DFT results

1. hBN:C [C_B at (-1,0), (-1,1), (0,0), (0,1) and C_N at (-1,-1), (-1,0), (0,-1), (0,0)]: ΔSCF with r2SCAN T1 energy above the ground state 1.53 eV